First-principles data

Al2TaHf [Cmmm] was studied in HSE, where its heat of formation equals -0.31 eV/atom.